Simulation summary

r²SCAN0 predicts that BaBi₃LiO₁₂Sr₃ [#166] (remark: doubtful: it includes the strain energy of another functional's geometry) has an excess enthalpy over a mechanical mixture of Im-3m LiBa₄Bi₃O₁₂ and Im-3m LiSr₄Bi₃O₁₂ of 0.824 meV per atom.